Computed values

formula  case  method  average length of bonds to W [angstrom]
tetragonal (P42/nmc) ZrO2 with Zn on 3.12% of the cation sites and W on 3.12% of the cation sites  stress-free, one quasi-random Zr30ZnWO64 cell  r2SCAN+rVV10  1.880